DFT results

BEEF-vdW on rev-vdW-DF2 geometries gives an ordered monolayer of the alkyne C20H38 (R-C≡CH → RCC* + ½ H2, R = octadecyl) on clean Mo(110) single-crystal surface (4.77 molecules per nm², 1 per cell) (remark: not checked against measurements) a grafting energy per molecule from the vapour onto the ungrafted surface (favourable when negative) of -4.10 eV and a substrate work function before coating of 4.79 eV.
BEEF-vdW on rev-vdW-DF2 geometries predicts that an ordered monolayer of the silanetriol C12H28O3Si (O-H* + R-Si(OH)3 → O-Si(OH)2R* + H2O, R = dodecyl) on OH-terminated α-quartz SiO2(0001) with 9.7 geminal OH groups per nm² (3.25 molecules per nm², 2 per cell) (remark: not checked against measurements; the silanes aren't cross-linked) has a grafting energy per molecule from the vapour onto the ungrafted surface (favourable when negative) of -0.82 eV.
BEEF-vdW on rev-vdW-DF2 geometries predicts that an ordered monolayer of the amine C10H6F17N (R-NH2 → RNH2*, R = 1H,1H,2H,2H-perfluorodecyl) on bare monoclinic HfO2(001) (1.9 molecules per nm², 1 per cell) (remark: not checked against measurements) has a grafting energy per molecule from the vapour onto the ungrafted surface (favourable when negative) of -1.94 eV.
BEEF-vdW on rev-vdW-DF2 geometries gives an ordered monolayer of the carboxylic acid C11H5F17O2 (R-COOH → RCOO* + ½ H2, R = 1H,1H,2H,2H-perfluorodecyl) on bare Ru(0001) (3.17 molecules per nm², 2 per cell) (remark: not checked against measurements) a grafting energy per molecule from the vapour onto the ungrafted surface (favourable when negative) of -1.87 eV and a substrate work function before coating of 5.23 eV.
r2SCAN+rVV10 on rev-vdW-DF2 geometries gives an ordered monolayer of the amine C4H11N (R-NH2 → RNH2*, R = butyl) on pristine (111) face of Cu2O (3.23 molecules per nm², 1 per cell) (remark: not checked against measurements; a non-stoichiometric surface may be more stable; includes a rearrangement of the surface) a grafting energy per molecule from the vapour onto the ungrafted surface (favourable when negative) of -2.04 eV.
r2SCAN+rVV10 on rev-vdW-DF2 geometries predicts that an ordered monolayer of the phosphonic acid C8H19O3P (R-PO(OH)2 → RPO3* + H2, R = octyl) on pristine (100) face of TiN (3.2 molecules per nm², 2 per cell) (remark: not checked against measurements) has a grafting energy per molecule from the vapour onto the ungrafted surface (favourable when negative) of -3.97 eV and a substrate work function before coating of 2.79 eV.
optB88-vdW on rev-vdW-DF2 geometries gives an ordered monolayer of the sulfonic acid C18H38O3S (R-SO3H → RSO3* + ½ H2, R = octadecyl) on clean Co(0001) single-crystal surface (4.76 molecules per nm², 1 per cell) (remark: not checked against measurements) a grafting energy per molecule from the vapour onto the ungrafted surface (favourable when negative) of -3.48 eV.
optB88-vdW on rev-vdW-DF2 geometries predicts that an ordered monolayer of the carboxylic acid C13H26O2 (R-COOH → RCOO* + ½ H2, R = dodecyl) on clean Ta(110) single-crystal surface (5.21 molecules per nm², 2 per cell) (remark: not checked against measurements; a carboxylate has bent over, and binds through its carbon too) has a grafting energy per molecule from the vapour onto the ungrafted surface (favourable when negative) of -4.01 eV.
optB88-vdW on rev-vdW-DF2 geometries predicts that an ordered monolayer of the thiol C4H10S (R-SH → RS* + H*, R = butyl, H* on a surface anion) on bare anatase TiO2(101) (5.17 molecules per nm², 2 per cell) (remark: not checked against measurements; protons moved, so the layer isn't quite the equation's product) has a grafting energy per molecule from the vapour onto the ungrafted surface (favourable when negative) of -1.21 eV.
rev-vdW-DF2 predicts that an ordered monolayer of the carboxylic acid C5H10O2 (R-COOH → RCOO* + H*, R = butyl, H* on a surface anion) on clean monoclinic WO3(001) (1.84 molecules per nm², 1 per cell) (remark: not checked against measurements; protons moved, so the layer isn't quite the equation's product) has a grafting energy per molecule from the vapour onto the ungrafted surface (favourable when negative) of -1.56 eV and a grafting energy per unit area from the vapour onto the ungrafted surface (negative = favourable) of -2.9 eV/nm².
r2SCAN+rVV10 on rev-vdW-DF2 geometries gives an ordered monolayer of the thiol C8H18S (R-SH → RS* + H*, R = octyl, H* on a surface anion) on clean (0001) facet of α-phase Al2O3 (5.11 molecules per nm², 1 per cell) (remark: not checked against measurements) a grafting energy per molecule from the vapour onto the ungrafted surface (favourable when negative) of -2.10 eV.
rev-vdW-DF2 gives an ordered monolayer of the thiol C6HF5S (R-SH → RS* + ½ H2, R = pentafluorophenyl) on clean Cu(111) single-crystal surface (2.6 molecules per nm², 1 per cell) (remark: not checked against measurements; without the metal adatoms that real thiolates bind) a grafting energy per molecule from the vapour onto the ungrafted surface (favourable when negative) of -1.31 eV and a grafting energy per unit area from the vapour onto the ungrafted surface (negative = favourable) of -3.4 eV/nm².
rev-vdW-DF2 predicts that an ordered monolayer of the thiol C4H10S (R-SH → RS* + ½ H2, R = butyl) on bare Rh(111) (5.36 molecules per nm², 1 per cell) (remark: not checked against measurements) has a grafting energy per molecule from the vapour onto the ungrafted surface (favourable when negative) of -2.10 eV, a grafting energy per unit area from the vapour onto the ungrafted surface (negative = favourable) of -11.2 eV/nm² and a substrate work function before coating of 5.46 eV.
r2SCAN+rVV10 on rev-vdW-DF2 geometries gives an ordered monolayer of the phosphonic acid C2H7O3P (R-PO(OH)2 → RPO3H* + H*, R = ethyl, H* on a surface anion) on clean monoclinic ZrO2(-111) (4.51 molecules per nm², 2 per cell) (remark: not checked against measurements; a proton has passed between the heads, so the equation gives their average form) a grafting energy per molecule from the vapour onto the ungrafted surface (favourable when negative) of -3.01 eV.
rev-vdW-DF2 predicts that an ordered monolayer of the alcohol C8H18O (R-OH → RO* + ½ H2, R = octyl) on clean W(110) single-crystal surface (4.04 molecules per nm², 2 per cell) (remark: not checked against measurements) has a grafting energy per molecule from the vapour onto the ungrafted surface (favourable when negative) of -2.16 eV, a grafting energy per unit area from the vapour onto the ungrafted surface (negative = favourable) of -8.7 eV/nm² and a substrate work function before coating of 5.07 eV.
optB88-vdW on rev-vdW-DF2 geometries gives an ordered monolayer of the alkene C8H8 (Ge-H* + R-CH=CH2 → Ge-CH2CH2R*, R = phenyl) on H-passivated Ge(100)-2×1 surface with H–Ge–Ge–H dimers (3.13 molecules per nm², 2 per cell) (remark: not checked against measurements) a grafting energy per molecule from the vapour onto the ungrafted surface (favourable when negative) of -1.61 eV.
BEEF-vdW on rev-vdW-DF2 geometries predicts that an ordered monolayer of the thiol C12H26S (R-SH → RS* + H*, R = dodecyl, H* on a surface anion) on bare rutile SnO2(110) (3.11 molecules per nm², 2 per cell) (remark: not checked against measurements; sensitive to the slab's thickness) has a grafting energy per molecule from the vapour onto the ungrafted surface (favourable when negative) of -2.20 eV.
BEEF-vdW on rev-vdW-DF2 geometries gives an ordered monolayer of the thiol C12H26S (R-SH → RS* + H*, R = dodecyl, H* on a surface anion) on bare AlN(10-10) (2.59 molecules per nm², 2 per cell) (remark: not checked against measurements) a grafting energy per molecule from the vapour onto the ungrafted surface (favourable when negative) of -3.56 eV.